Calculated properties

DFT (r2SCAN) gives ZnGaSbTe (space group P3m1) (temperature: 300, doping: 20) a complexity factor with 10²⁰ electrons per cm³ at 300 K of 2.4, a ratio of the best axis's peak power factor with electrons at 300 K to the worst axis's at that doping of 1.5, a complexity factor with 10²⁰ holes per cm³ at 300 K of 0.3 and a ratio of the best axis's peak power factor with holes at 300 K to the worst axis's at that doping of 57.1.

DFT (r2SCAN) gives KAgAu2Se2 (space group C2/m, No. 12) (temperature: 300, doping: 20) a complexity factor with 10²⁰ electrons per cm³ at 300 K of 1.1, a ratio of the best axis's peak power factor with electrons at 300 K to the worst axis's at that doping of 4.7, a complexity factor with 10²⁰ holes per cm³ at 300 K of 1.1 and a ratio of the best axis's peak power factor with holes at 300 K to the worst axis's at that doping of 17.4.

DFT (r2SCAN) predicts that K2NaInAs2 (space group Ibam) (temperature: 300, doping: 20) has a complexity factor with 10²⁰ electrons per cm³ at 300 K of 1.0, a ratio of the best axis's peak power factor with electrons at 300 K to the worst axis's at that doping of 1.1, a complexity factor with 10²⁰ holes per cm³ at 300 K of 1.3 and a ratio of the best axis's peak power factor with holes at 300 K to the worst axis's at that doping of 49.1.